Calculated properties

H-terminated 4H-SiC(11-20), neutral S atom on C's site, A_cell = 1.07 nm² / RPBE//r2SCAN+rVV10 (remark: r2SCAN+rVV10 missed its lab check; includes a rearrangement of the surface) / segregation energy from the fifth atomic layer to the fourth atomic layer (negative if favourable): -0.01 eV